First-principles data

With DFT-HSE06, we obtain for an interstitial Mn atom in germanium-I (at the measured lattice, charge +2, spin 5/2, about Td symmetry) a total germanium spin population of 0.62 electrons and a total manganese spin population of 4.38 electrons.

With RPBE//r2SCAN+rVV10, we obtain for the ligand transfer F* + NbCl5 → Cl* + NbFCl4, which hands Cl to a top Ga atom (originally bonded to 5 F) on GaF3(01-12) at its fivefold site (2.01 nm² cell) (remark: not checked against measurements; the ligand ends on another atom) a reaction energy from the deepest bound state found to the separated products of 0.24 eV.

Calculations on the gas-phase protolysis Al(CH3)3 + PH3 → Al(CH3)2(PH2) + CH4 with ωB97X-D3(BJ) yield an activation entropy ΔS‡ at 298 K and 1 bar for the singlet pathway from isolated reactants of -151.4 J/(mol K) and a zero-point energy correction to the activation enthalpy from separated reactants (singlet pathway) of 3.6 kJ/mol.

With rev-vdW-DF2, we obtain for splitting of Al(CH3)Cl2* into AlCl2* + CH3* on the mixed aluminum/ruthenium-terminated RuAl(110) surface a d_TS(Al-C), breaking bond of 2.34 Å, a magnitude of the TS imaginary frequency with the slab atoms held fixed of 145 cm⁻¹, a net adsorbate charge at the transition state from Bader analysis of 0.09 e and a ZPE correction to E_a,fwd of -0.03 eV.